Q: What does rSCAN give for ε-titanium(II) oxide (-1.6% isotropic strain within the (10$\bar{1}$0) plane)?
A: The theoretical band gap is 0.00 eV.

In experiments on MgSe (zincblende, F-43m), the band gap is 4.0 eV.
Task: estimate the HSE12 result for NiAs-type magnesium selenide.
Answer: theoretical band gap 3.66 eV

Experiment gives PtS (P42/mmc) an optical gap of 0.8 eV (300 K, direct).
Task: estimate the HSE06 hybrid DFT result for cooperite (platinous sulfide).
Answer: theoretical band gap 1.67 eV

Task: estimate the HSE06 hybrid DFT result for Hg2Zn3S2Te3 [Imm2] (+2% uniaxial strain along [100]).
Answer: theoretical band gap 0.81 eV